AgCo3C (space group Pm-3m) by PBEsol => density of states within about 0.2 eV of the Fermi level 1.451 states/eV per atom, spin polarisation near the Fermi level -68.18 %, shear modulus (Hill average) 97.83 GPa, Young's modulus (Hill average) 257.7 GPa, elastic constant C11 405.1 GPa, elastic constant C12 149.8 GPa
Ti3InAl2 (space group P4/mmm) by LDA => calculated band gap 0.00 eV
CdNa2SiSeTe3 (space group Cm) by SevenNet-l3i5 (machine-learned potential) => volume 32.1 Å³ per atom
CoTiSi (space group P-62m), +2.4% uniaxial deformation along [11-20], cell otherwise fixed by PBEsol => lowest optical phonon at the zone centre (negative if imaginary) 92.02 cm⁻¹
BaSrAgAuO4 (space group P-1) by r2SCAN (remark: doubtful) => static permittivity 15.7
hexagonal La2O3 (space group P-3m1) by HSE06 => calculated band gap 5.32 eV [experiment: band gap 6.0 eV]
In5Mg3Pt4 (space group P-43m) by OFR2 => density of states within about 0.4 eV of the Fermi level 0.444 states/eV per atom
molybdenum tribromide (space group C2/m), lattice parameters set to MoCl3 values by r²SCAN+rVV10 => highest zone-centre vibration of the computed cell 324.1 cm⁻¹, largest spin moment on one atom 1.740 μB
GaAsSiTe (space group P3m1) by LDA => calculated band gap 0.00 eV
TiSnTe4 (space group P3m1), +1.5% biaxial strain in the (0001) plane, other dimensions held by r²SCAN+SOC => density of states within about 0.2 eV of the Fermi level 0.428 states/eV per atom
Sc2MgB6 (space group P6/mmm) by r²SCAN+SOC => energy of formation -0.67 eV per atom
LaLiSe2 (space group P-3m1) by PET-OMAD-S (machine-learned potential) => shear modulus (Hill average) 10.11 GPa, Young's modulus (Hill average) 27.23 GPa, elastic constant C11 57.24 GPa, elastic constant C12 29.12 GPa, elastic constant C13 9.14 GPa, elastic constant C33 58.53 GPa
Sr2CuO2Cl (space group R-3m) by r2SCAN => lowest optical phonon at the zone centre (negative if imaginary) 58.84 cm⁻¹, mean lattice thermal conductivity at 300 K 4.579 W/(m K), lattice thermal conductivity across the c axis at 300 K 4.888 W/(m K), lattice thermal conductivity along the c axis at 300 K 3.963 W/(m K), mean lattice thermal conductivity at 300 K with a single isotope of each element 4.628 W/(m K)
Ge4RuP4 (space group P1) by TPSS (remark: doubtful) => mean electron mass 0.24 electron masses
CaCoS2O8 (space group C2/m) by r2SCAN (remark: without LO-TO splitting) => top optical phonon 1230 cm⁻¹
β-molybdenum monoboride (space group Cmcm), (100) plane strained biaxially by +3.6%, remaining dimensions unchanged by PBEsol+DMFT => calculated band gap 0.00 eV [experiment: unstrained MoB (β, Cmcm): band gap 0 eV (metallic, no gap)]
rhombohedral potassium niobium oxide (space group R3m) by TM => calculated band gap 2.48 eV
white tin (tin), -3.6% [100] uniaxial strain by TM (remark: doubtful) => energy relative to the unstrained cell -0.762 meV/atom
Bi2In2S5O (space group P1), -2.25% biaxial strain in the (010) plane, other dimensions held by r2SCAN (remark: without LO-TO splitting) => top optical phonon 496 cm⁻¹
BaAu (space group R-3m) by r2SCAN => energy of formation -0.68 eV per atom
CuGeSiP3 (space group Cm) by HSE06 => volume 18.6 Å³ per atom
TaRuNiCu (space group I-4m2) by optB88-vdW => volume 13.7 Å³ per atom
Al2Ti (space group Cmmm), ε_biax = -2% in the (100) plane by PBEsol+DMFT => largest lasting moment of a d shell in the paramagnet 0.132 μB, largest instantaneous moment of a d shell 1.649 μB, mass enhancement of the quasiparticles 1.151
CuZnBi (space group F-43m) by HSE06 (remark: without LO-TO splitting) => top optical phonon 149 cm⁻¹
Zn2HgMgTe4 (space group I-42m) by SevenNet-0 (machine-learned potential) => elastic constant C44 17.10 GPa, highest zone-centre vibration of the computed cell 244.4 cm⁻¹, Poisson's ratio (Hill average) 0.355, longitudinal speed of sound in a polycrystal 3.156 km/s, transverse speed of sound in a polycrystal 1.494 km/s, elastic Debye temperature 156.9 K
CuAgCa2As2 (space group P-6m2) by r2SCAN (remark: doubtful: the gap is so narrow that the bands may be inverted) => mean electron mass 0.35 electron masses
Al4NbLu (space group F-43m) by MACE-MPA-0 (machine-learned potential) (remark: without LO-TO splitting) => top optical phonon 448 cm⁻¹
lanthanum diselenide (space group Immm), ε_biax = +1.5% in the (010) plane by r2SCAN => lattice constant a 4.425 Å, lattice constant b 5.820 Å, lattice constant c 14.17 Å, density 5.403 g/cm³, mean distance to the nearest neighbour 2.768 Å, shortest distance from La to its first shell of neighbours 2.960 Å
MgZn5O6 (space group P-3m1), at 12 GPa by r²SCAN+D3(BJ)-ATM => volume 9.1 Å³ per atom
Ga2Al3CoNb3 (space group P-62m) by HSE12 (remark: doubtful: the cell isn't fully relaxed) => net moment 0.14 μB per atom
GaNi2Zn (space group P4/mmm) by PBEsol (remark: without LO-TO splitting) => top optical phonon 265 cm⁻¹
Zn3Cd2S3Se2 (space group R3m) by Stillinger-Weber (force field) (remark: without LO-TO splitting) => top optical phonon 446 cm⁻¹